Crystal  Space group  Case  Functional  Result
cubic Ag3HfTe4  P-43m, cubic  -  r2SCAN+rVV10  elastic stiffness constant C11 32.0 GPa; elastic stiffness constant C12 12.1 GPa; elastic stiffness constant C44 2.4 GPa
tetragonal Zr2OsPdSb2  I-42d, tetragonal  -  r2SCAN shifted to the HSE06 gap  computed absorption threshold measured from the band-gap energy 0.53 eV; photon energy at which the direct absorption coefficient reaches 10 μm⁻¹ 2.19 eV; coefficient of direct absorption for 589 nm light 4.5 per μm; maximum theoretical PV efficiency for a 0.5-micrometer-thick absorber (direct absorption only) 19.2 %
monoclinic La6Si2AsTe3  C2/m, monoclinic  -  r2SCAN+rVV10  bulk elastic modulus 61 GPa
tetragonal Pd12Pt3Zn  P4/mmm, tetragonal  -  r²SCAN  unscreened plasma frequency 4.33 eV; root mean square (RMS) electron velocity on the Fermi surface 2.66 ×10⁵ m/s; ρλ 9.28 ×10⁻¹⁶ Ω m²; minimum plasma frequency 3.41 eV; largest principal value of ω_p 4.72 eV; product of resistivity and electron mean free path along the most favourable axis 7.92 ×10⁻¹⁶ Ω m²
olivine-type lithium nickel phosphate  -  -  r2SCAN+U  number of electrons in occupied 3d states per Ni atom 8.2; barycentre of the filled part of the Ni 3d band referenced to the valence band edge E_v -2.19 eV; number of electrons in occupied 3p states per P atom 1.0; barycentre of the filled part of the P 3p band referenced to the valence band edge E_v -5.37 eV; number of electrons in occupied 2p states per O atom 5.1; barycentre of the filled part of the O 2p band referenced to the valence band edge E_v -3.12 eV
trigonal NaMgVCl6  P-31c, trigonal  -  HSE  computed band gap 2.86 eV
K3LiPu2O9  P-3m1  -  r2SCAN+U  Pu–O nearest-neighbor distance 1.92 Å; Li–O nearest-neighbor distance 2.24 Å; K–O nearest-neighbor distance 2.88 Å
orthorhombic La2MnFeSi4  Amm2, orthorhombic  -  r²SCAN  magnetic moment per atom 0.00 μB/atom
LaMgPd2Ge2  P-3m1  -  r²SCAN  rigidity modulus 42.9 GPa; Young's modulus 113 GPa; Poisson's ratio 0.31; volumetric mass density 7.40 g/cm³; modulus of hydrostatic compression 99.0 GPa; universal anisotropy index A^U 1.2
monoclinic La8In2Al  C2/m, monoclinic  -  r²SCAN  volume per atom 33.1 Å^3/atom
C16H15N3O2S  P-1  -  r2SCAN+rVV10  principal component of the electric field gradient at the sulfur site 2.98 ×10²¹ V/m²; η_Q(S) 0.10; magnitude of the S quadrupole coupling constant 5.00 MHz; highest-frequency S NQR line 2.50 MHz
triclinic SnP15  P-1, triclinic  119Sn Mössbauer spectrum  r2SCAN+rVV10  Sn Mössbauer shift δ (w.r.t. CaSnO3 or SnO2) 3.43 mm/s; ΔE_Q(Sn) 0.86 mm/s; principal component of the electric field gradient at the tin site -10.0 ×10²¹ V/m²; η_Q(Sn) 0.46